Simulation summary

We ran r2SCAN meta-GGA on TiAu2Zn2 (Cmcm, orthorhombic) and found that its wavelength of the reflectance dip is 410 nm and its reflectance R(λ_dip) is 46 %.
We ran r2SCAN meta-GGA on Sc4Rh12P (Im-3m) and found that its wavelength of the reflectance dip is 520 nm and its reflectance R(λ_dip) is 51 %.
When Sc4C2BiAs (P-6m2, hexagonal) is calculated with r2SCAN meta-GGA, the wavelength of the reflectance dip is 740 nm and the reflectance R(λ_dip) is 40 %.
When Ba3Au4Ge2 (C2/m) is calculated with r2SCAN meta-GGA, the wavelength of the reflectance dip is 390 nm and the reflectance R(λ_dip) is 24 %.
When CaPd12B4 (Im-3, cubic) is calculated with r2SCAN meta-GGA, the wavelength of the reflectance dip is 440 nm and the reflectance R(λ_dip) is 39 %.
We ran r2SCAN meta-GGA on Ag4SbS4 (Cmcm, orthorhombic) and found that its wavelength of the reflectance dip is 660 nm and its reflectance R(λ_dip) is 23 %.
When CaAu2 (P6_3/mmc, hexagonal) is calculated with r2SCAN meta-GGA, the wavelength of the reflectance dip is 710 nm and the reflectance R(λ_dip) is 44 %.
When Mg3Ag4Al2 (C2/m) is calculated with r2SCAN meta-GGA, the wavelength of the reflectance dip is 660 nm and the reflectance R(λ_dip) is 70 %.
When AlB2-type terbium diboride is calculated with r2SCAN meta-GGA, the wavelength of the reflectance dip is 440 nm and the reflectance R(λ_dip) is 26 %.
We ran r2SCAN meta-GGA on Ca2AgAu3Ga4 (P-4m2, tetragonal) and found that its wavelength of the reflectance dip is 720 nm and its reflectance R(λ_dip) is 65 %.
When TaFeB4 (P6/mmm) is calculated with r2SCAN meta-GGA, the wavelength of the reflectance dip is 580 nm and the reflectance R(λ_dip) is 51 %.
When La6SbAs3P2 (C2/m, monoclinic) is calculated with r²SCAN+rVV10, the wavelength of the reflectance dip is 520 nm and the reflectance R(λ_dip) is 31 %.
We ran r2SCAN meta-GGA on Nb12Al3Sb (Pmmm, orthorhombic) and found that its wavelength of the reflectance dip is 480 nm and its reflectance R(λ_dip) is 54 %.
We ran r2SCAN meta-GGA on Mg3AuZn2 (Cmmm, orthorhombic) and found that its wavelength of the reflectance dip is 410 nm and its reflectance R(λ_dip) is 75 %.
We ran r2SCAN meta-GGA on ZrTa3 (Cmmm) and found that its wavelength of the reflectance dip is 520 nm and its reflectance R(λ_dip) is 38 %.
When Y4RuAg (F-43m, cubic) is calculated with r2SCAN meta-GGA, the wavelength of the reflectance dip is 670 nm and the reflectance R(λ_dip) is 51 %.
We ran r2SCAN meta-GGA on Ca4Ag3Ga (P4/mmm, tetragonal) and found that its wavelength of the reflectance dip is 440 nm and its reflectance R(λ_dip) is 45 %.
We ran r²SCAN+rVV10 on HoPo (Fm-3m) and found that its wavelength of the reflectance dip is 510 nm and its reflectance R(λ_dip) is 14 %.
When Sc8PSe3S4 (R-3m, rhombohedral) is calculated with r2SCAN meta-GGA, the wavelength of the reflectance dip is 470 nm and the reflectance R(λ_dip) is 11 %.
We ran r2SCAN meta-GGA on Sc6GeSe5 (C2/m, monoclinic) and found that its wavelength of the reflectance dip is 690 nm and its reflectance R(λ_dip) is 18 %.
We ran r²SCAN+rVV10 on NbTeSe (R3m, rhombohedral) and found that its wavelength of the reflectance dip is 700 nm and its reflectance R(λ_dip) is 33 %.
We ran r2SCAN meta-GGA on La2GeSi (Amm2, orthorhombic) and found that its wavelength of the reflectance dip is 460 nm and its reflectance R(λ_dip) is 42 %.
We ran r²SCAN+rVV10 on CsCd4Sb3 (P4/mmm, tetragonal) and found that its wavelength of the reflectance dip is 410 nm and its reflectance R(λ_dip) is 47 %.
We ran r2SCAN meta-GGA on MgHfFe4 (F-43m, cubic) and found that its wavelength of the reflectance dip is 440 nm and its reflectance R(λ_dip) is 45 %.
When AuGe2Se2 (C2/m) is calculated with r²SCAN+rVV10, the wavelength of the reflectance dip is 460 nm and the reflectance R(λ_dip) is 40 %.
When Ba3In4Ge4 (Immm, orthorhombic) is calculated with r2SCAN meta-GGA, the wavelength of the reflectance dip is 570 nm and the reflectance R(λ_dip) is 55 %.
When Ga4Bi3As (R3m, rhombohedral) is calculated with r²SCAN+rVV10, the wavelength of the reflectance dip is 460 nm and the reflectance R(λ_dip) is 39 %.
When Ti5NiPd4 (P4/mmm, tetragonal) is calculated with r2SCAN meta-GGA, the wavelength of the reflectance dip is 430 nm and the reflectance R(λ_dip) is 45 %.
When TiCuAu (I4mm, tetragonal) is calculated with r2SCAN meta-GGA, the wavelength of the reflectance dip is 410 nm and the reflectance R(λ_dip) is 40 %.
When Sc3Au4Zn2In2 (P-3m1) is calculated with r2SCAN meta-GGA, the wavelength of the reflectance dip is 530 nm and the reflectance R(λ_dip) is 52 %.
When Rh2TaGe (Cmcm) is calculated with r2SCAN meta-GGA, the wavelength of the reflectance dip is 670 nm and the reflectance R(λ_dip) is 49 %.
We ran r2SCAN meta-GGA on La2Pt2In (P4/mbm) and found that its wavelength of the reflectance dip is 480 nm and its reflectance R(λ_dip) is 42 %.